DFT (PBEsol) run on Zr2Hf2O (P4/mmm) finished: average volume per atom = 18 Å³/atom